First-principles data

CdAg2GeSe2S2 (#5) | TASK | calculated band gap: 1.3 eV